compound  symmetry  functional  result
Ba4AsSe2I  P2/m  r2SCAN+rVV10 shifted to the HSE06 gap  refractive index n for 589 nm light polarised at 47° to the c axis 2.48; refractive index along the b axis at 589 nm 2.51; refractive index at 589 nm for light polarized at 28° to a 2.68
KPbCl3  Cmcm  r2SCAN+rVV10 shifted to the HSE06 gap  n (E ∥ a, λ = 589 nm) 1.94; refractive index along the b axis at 589 nm 1.93; real part of the refractive index for E ∥ c at 589 nm 1.94
Mn(H2PO4)2·4H2O  P-1  r2SCAN+U+rVV10 shifted to the HSE06 gap  refractive index n for 589 nm light polarised at 43° to the c axis 1.53; refractive index at 589 nm for light polarized at 34° to a 1.53; index of refraction at 589 nm along a principal axis tilted 47° from b 1.56
PaOSBr  R3m  r2SCAN+rVV10 shifted to the HSE06 gap  n⊥c (λ = 589 nm) 2.94; real part of the refractive index for E ∥ c at 589 nm 2.62
TiTeSe4  Imma  r2SCAN+rVV10 shifted to the HSE06 gap  n (E ∥ a, λ = 589 nm) 3.89; refractive index along the b axis at 589 nm 3.81; real part of the refractive index for E ∥ c at 589 nm 2.92
Fr2KV3F12  R-3  r2SCAN+U shifted to the HSE06 gap  n⊥c (λ = 589 nm) 1.55; real part of the refractive index for E ∥ c at 589 nm 1.58
La2SbO5F  P2_1/c  r2SCAN shifted to the HSE06 gap  refractive index at 589 nm for light polarized at 13° to a 1.97; refractive index along the b axis at 589 nm 1.99; refractive index n for 589 nm light polarised at 45° to the c axis 2.00
VF3·2H2O  P2_1/c  r2SCAN+U+rVV10 shifted to the HSE06 gap  refractive index at 589 nm for light polarized at 30° to a 1.49; refractive index along the b axis at 589 nm 1.53; refractive index n for 589 nm light polarised at 12° to the c axis 1.54